| Compound | System | Method | Remark | Result |
|---|---|---|---|---|
| In-Ga-O in the amorphous phase (In:Ga at. ratio 2:1) | O atom (bonded to 1 In and 2 Ga; to 2 In and 2 Ga without the defect; 2.75 Å from the defect) at interstitial H (charge +1; as a hydroxyl; nearest metals In at 2.4 Å, In at 2.4 Å, In at 3.0 Å, Ga at 3.1 Å and Ga at 3.1 Å) | r2SCAN meta-GGA | not checked against measurements; a learned potential made the glass; without the cell's charged background, about 0.2 eV higher per unit of positive charge; with the core hole its sign may differ | initial-state contribution to the O 1s binding energy shift from the average over O atoms in the defect-free film 0.46 eV; ΔEB(O 1s, initial state) with respect to the same site in the defect-free cell -0.39 eV |
| H-passivated Ge(100)-2×1 surface made up of H–Ge–Ge–H dimers | band of the wag of CH2 bonded to C and N (mixed with the umbrella of CH3 bonded to C; one mode per cell) at the reacting site after the step Ge-H* + Hf(NEtMe)4 → Ge-NEtMe* + HfH(NEtMe)3, cell area 1.3 nm² | DFT (PBEsol) | not checked against measurements; the product may have lower forms | IIR per cell (E ⊥ surface) 0.9 km/mol |